When MoO2Cl2 adsorbed on a full inhibitor layer of trichloro(propyl)silane (bound by Si(nPr)Cl3 + H* → SiC3H7Cl2* + HCl; 2.6 per nm²) on a-Si3N4 with an areal density of 4.3 per nm² for NH2 and 4.3 per nm² for NH (1.16 nm² cell) is calculated with r²SCAN+rVV10 (remark: one patch of a glass that a learned potential made; the slab has a lower form), the shortest Mo–Cl distance between the molecule and an inhibitor (Mo in the molecule, Cl in the inhibitor) is 3.39 Å, the vertical distance of the precursor's Mo above the undisturbed layer's highest heavy atom is -0.5 Å and the Q_Bader(adsorbate) is -0.02 e.